| Compound | Space group | Theory | Remark | Result |
|---|---|---|---|---|
| NaTl2SbCl6 | #14 | r²SCAN+rVV10 shifted to the HSE06 gap | - | optical absorption edge at 1 μm⁻¹ (direct transitions only) 4.10 eV; calculated onset energy in excess of the band gap Eg 0.15 eV; optical absorption edge at 10 μm⁻¹ (direct transitions only) 4.23 eV; direct-transition absorption coefficient α(589 nm) 0.00 per μm; limiting efficiency of a 0.5-micrometre-thick solar cell based on the direct absorption spectrum 0.0 % |
| Sc4TiAs5 | #87 | DFT-r2SCAN | - | shear modulus 64.3 GPa; Young's modulus (Y) 158 GPa; Poisson's ratio 0.23; density ρ 5.06 g/cm³; bulk modulus under hydrostatic loading 97.9 GPa; elastic anisotropy (universal index) 0.46 |
| YVSe2S2 | P-1 | r²SCAN+rVV10 | - | effective mass of electrons 2.30 mₑ |
| Zr2Co2Sn | #127 | DFT-r2SCAN | metallic, and in good metals electrons carry most of the heat | Pugh's ratio B/G 1.82; compressional wave velocity 5.34 km/s; transverse sound velocity 3.01 km/s; Debye-averaged speed of sound 3.35 km/s; Debye characteristic temperature 385 K; minimum lattice contribution to the thermal conductivity 0.94 W/(m·K) |
| Ti2AgSn | #123 | DFT-r2SCAN | - | imaginary part of the interband dielectric function at 3 eV 11; imaginary part of the interband dielectric function at 5 eV 11 |
| CoInGaO4 | #74 | r²SCAN+U | - | conduction-band density-of-states effective mass 0.26 mₑ; 300 K effective density of conduction-band states NC 3.3e+18 per cm³; spacing of the two lowest conduction bands in the spin channel of the CBM 1.39 eV; hole eff. mass 2.3 mₑ; valence band DOS mass 5.2 mₑ; effective density of states in the valence band at 300 K 2.9e+20 per cm³ |
| C16H10AgF6N4O2Sb | #2 | r²SCAN+rVV10 | - | in-plane effective electron mass m*e,∥ 3.6 mₑ; conduction-band density-of-states effective mass 7.9 mₑ; 300 K effective density of conduction-band states NC 5.5e+20 per cm³; energy difference between the first and second conduction bands 0.00 eV; valence band DOS mass 15 mₑ; effective density of states in the valence band at 300 K 1.4e+21 per cm³ |
| SrRhPdSb2 | P4/nmm | DFT-r2SCAN | - | electronic density of states at the Fermi level N(EF) 0.48 per eV per atom |